HSE06 hybrid DFT run on Te-I, Ni interstitial defect finished: Ni–Te nearest-neighbour bond length for charge +1 = 2.61 Å, Ni–Te nearest-neighbour bond length for charge 0 = 2.52 Å
HSE06 hybrid DFT run on substitutional defect Ni_Mo in an unsupported 2H-MoTe2 sheet one monolayer thick (remark: such sites, shapes and spins missed their lab check) finished: d(Ni–Te) to the nearest neighbour at q = -1 = 2.57 Å, Bader partial charge on the Ni atom, cell charge -1 = 0.00 e, d(Ni–Te) to the nearest neighbour at q = -2 = 2.56 Å, Bader partial charge on the Ni atom, cell charge -2 = 0.02 e